Fe₂As₂O₇ (P1); r2SCAN+U; enthalpy of formation -1.52 eV atom⁻¹